Computed values

crystal & symmetry & case & theory & remark & magnetic moment [μ_B/atom] & measured \\
\hline
CeRuAsO (101) & P4/nmm, No. 129 & t$_{film}$ = 10.8 Å & DFT (PBEsol) & - & 0.13 & - \\
CrPd$_4$ (110) & I4/m, No. 87 & t$_{film}$ = 4.3 Å & r2SCAN+SOC & not the ground state & 0.75 & - \\
Co$_3$Ni$_5$ & Cmmm, No. 65 & - & optB88-vdW & - & 0.99 & - \\
Cs$_2$OsCl$_5$Br & I4mm, No. 107 & - & DFT (PBEsol) & - & 0.22 & - \\
ZrMnPt2 & - & (100) film, about 8 Å thick, with Fe for the outermost Mn & HSE06 hybrid DFT & - & 1.00 & - \\
HfZrVSe$_6$ & R3, No. 146 & - & DFT (PBEsol) & - & 0.13 & - \\
CoPt & - & (001) slab, approx. thickness 7 Å, Pd instead of the outermost Pt & HSE06 hybrid DFT & - & 1.06 & - \\
Co$_4$SiGe & Pmn2$_1$, No. 31 & - & r2SCAN meta-GGA & - & 0.53 & - \\
TiMnS4 & P2/m & - & r2SCAN meta-GGA & - & 0.50 & - \\
Cu3Au-type MnPt$_3$ & - & - & HSE06 hybrid DFT & - & 1.24 & saturation moment per atom = 1.01 μB (Cu3Au type, 0 K, ordered state) \\
Co$_5$Si & P4/mmm, No. 123 & - & mBEEF & - & 1.17 & - \\
CrIr$_5$RhPd & P4/mmm, No. 123 & - & r2SCAN meta-GGA & doubtful & 0.03 & - \\
iron platinum (100) & C2/m, No. 12 & t$_{film}$ = 17.3 Å & DFT-LDA & - & 1.57 & - \\
Fe2Ir3 & R-3m & (0001) surface, 10.6 Å film & r2SCAN meta-GGA & - & 1.62 & - \\
PbFCl-type NdSeF & - & - & r2SCAN meta-GGA & - & 1.00 & - \\
NaFeO$_6$I & P312, No. 149 & - & vdW-DF2 & - & 0.22 & - \\